4H-SiC (P63mc) doped with 7.6×10²⁰ cm⁻³ Ti (1.56% of the Si sublattice), periodically repeated neutral dopants, k site coordinated by 4 C, r2SCAN lattice constants of the pristine host, site symmetry 3m, no SOC by TASK on r2SCAN geometries (remark: not checked against measurements; another form is close in energy, and other methods may prefer it) => centroid of the lowest Ti d-derived conduction-band level above the VBM 3.20 eV, E_d,min − E_V for the lowest Ti d level in the conduction band 3.02 eV, E_top of the lowest Ti d level in the CB above E_v 3.59 eV, percent occupancy of the lowest Ti d resonant level in the conduction band 0.0 %, Ti character of the lowest Ti d-derived conduction-band level 66 %